DFT results

DFT (LDA) run on L10 NiCu finished: ρλ along the c-axis = 9.100 10⁻¹⁶ Ω m²
DFT-PBE run on Cu₂SnPd (P6̄m2), constrained to the Cu₂SnBi lattice finished: ρλ along the c-axis = 11.50 10⁻¹⁶ Ω m²
DFT-PBEsol run on BaRu₂P₂ (I4/mmm) finished: ρλ along the c-axis = 28.30 10⁻¹⁶ Ω m²
DFT-PBEsol run on Be5Sc (P6/mmm) finished: ρλ along the c-axis = 11.48 10⁻¹⁶ Ω m²
DFT-PBEsol run on LaFeGe₃ (I4mm) finished: ρλ along the c-axis = 13.54 10⁻¹⁶ Ω m²
DFT-PBE run on Zr₂TiC₃ (I4/mmm) finished: ρλ along the c-axis = 34.97 10⁻¹⁶ Ω m²
revPBE run on LiMg (P4/mmm) finished: ρλ along the c-axis = 10.19 10⁻¹⁶ Ω m²
DFT-PBEsol run on ZrTa₂C₃ (P3̄m1) finished: ρλ along the c-axis = 9.737 10⁻¹⁶ Ω m²
PBE+D3(BJ) run on NbSe₂ (niobium(IV) selenide) (P6₃/mmc), P = 3 GPa finished: ρλ along the c-axis = 39.61 10⁻¹⁶ Ω m²
DFT-PBE run on YPb₂Ge₂ (P3̄m1) finished: ρλ along the c-axis = 21.75 10⁻¹⁶ Ω m²
DFT-PBEsol run on CaFe₂P₂ (I4/mmm) finished: ρλ along the c-axis = 12.73 10⁻¹⁶ Ω m²
PBE+D3(BJ) run on GeSe₂ (germanium(IV) selenide) (P3̄m1) finished: ρλ along the c-axis = 46.70 10⁻¹⁶ Ω m²